DFT results

Crystal; Theory; Remark; per-path rate constant for hopping along the foot of the step at 25 °C [s⁻¹]; per-path rate constant for hopping along the foot of the step at 100 °C [s⁻¹]; per-path rate constant for hopping along the foot of the step at 250 °C [s⁻¹]; per-path rate constant for hopping along the foot of the step at 400 °C [s⁻¹]
a single Ti adatom at a close-packed step of Nb(110); transition-state theory on PBEsol; "the same calculation in r2SCAN+rVV10 missed its lab check on barriers; functionals disagree on its spin"; 1.4e+07; 1.6e+08; 2.7e+09; 1.3e+10
single Mo adatom at an A step (with a square microfacet) of fcc Co(111); transition-state theory on RPBE; "the same calculation in r2SCAN+rVV10 missed its lab check on barriers; the adatom is metastable, as it's lower once it enters or rearranges the surface; functionals disagree on its spin"; 2e+08; 1.3e+09; 1.2e+10; 3.8e+10
isolated Rh adatom at a close-packed step edge of Ag(100); transition-state theory on RPBE with r2SCAN+rVV10's prefactor; "the same calculation in r2SCAN+rVV10 missed its lab check on barriers; the adatom is metastable, as it's lower once it enters or rearranges the surface"; 12000; 620000; 5.6e+07; 6.8e+08
isolated Sb adatom at a close-packed step edge of Cu(100); transition-state theory on PBEsol with r2SCAN+rVV10's prefactor; the same calculation in r2SCAN+rVV10 missed its lab check on barriers; 1.8e+07; 1.9e+08; 2.7e+09; 1.2e+10